r²SCAN gives Na2Ti4O9 in C2/m an electron effective mass along b of 0.93 m_0.

r2SCAN+rVV10 predicts that Tl2HgCl4 in Pbam has a c-axis electron effective mass of 0.65 m_0, an electron effective mass along b of 0.78 m_0 and a conduction-band effective mass along a of 3.5 m_0.

r2SCAN+rVV10 predicts that C16H23N3O6 in P1 has an electron effective mass at 3° from the b axis of 2.3 m_0 and a m_e* (5° from a*) of 9.9 m_0.

r2SCAN+rVV10 gives C10H9AuBrNS in P-1 an electron effective mass at 8° from the b axis of 2.3 m_0, an effective mass m_n* for electrons 19° away from the c axis of 3.4 m_0 and a m_e* (19° from a*) of 9.4 m_0.

r²SCAN predicts that Ca6Si2NH in P2_1/c has an effective mass of electrons at an angle of 3° to the normal of the ab plane of 0.26 m_0, an electron effective mass along b of 0.47 m_0 and a m_e* (3° from [100]) of 0.50 m_0.

r2SCAN+rVV10 predicts that C5H11NO in Fdd2 has a c-axis electron effective mass of 2.6 m_0, a conduction-band effective mass along a of 4.5 m_0 and an electron effective mass along b of 4.8 m_0.

r2SCAN+U+rVV10 predicts that KCoMnCl5 in C2/c has an electron effective mass along b of 22 m_0 and a m_e* (15° from [100]) of 36 m_0.

r²SCAN gives BaYCuSeS2 in Cmcm a conduction-band effective mass along a of 0.37 m_0, a c-axis electron effective mass of 1.0 m_0 and an electron effective mass along b of 1.1 m_0.

r2SCAN+U predicts that Zn3Co2Al4O12 in C2/m has an effective mass of electrons at an angle of 19° to the normal of the ab plane of 0.98 m_0, an electron effective mass along b of 1.4 m_0 and a m_e* (19° from [100]) of 1.5 m_0.

r2SCAN+rVV10 predicts that C6H6BNO4 in P21/c has a c-axis electron effective mass of 4.4 m_0, an electron effective mass along b of 12 m_0 and a m_e* (⊥ bc) of 14 m_0.

r2SCAN+U+rVV10 predicts that Cs2RbMnCl6 in I4/mmm has an electron effective mass in the ab plane of 0.89 m_0.

r2SCAN+rVV10 predicts that C17H38N4O3 in P1 has a m_e* (4° from [100]) of 3.8 m_0, an electron effective mass at 17° from the b axis of 20 m_0 and an effective mass of electrons at an angle of 6° to the normal of the ab plane of 46 m_0.

r2SCAN+rVV10 predicts that RbKTl2Te2 in P-3m1 has an electron effective mass in the ab plane of 0.35 m_0 and a c-axis electron effective mass of 1.7 m_0.

r²SCAN predicts that AgPdSn2F11 in C2/m has an electron effective mass m_e* at 11° to [101] of 4.7 m_0, an electron effective mass along b of 8.6 m_0 and a conduction-band effective mass along the [10−1] axis of 14 m_0.

r2SCAN+U predicts that NaTaVO5 in C2/c has an electron effective mass along b of 1.5 m_0, an effective mass m_n* for electrons 20° away from the c axis of 1.6 m_0 and a m_e* (20° from a*) of 2.3 m_0.

r2SCAN+rVV10 predicts that C15H12FN3O2 in P-1 has an electron effective mass along b of 1.9 m_0 and an electron effective mass m_e* at 11° to [101] of 47 m_0.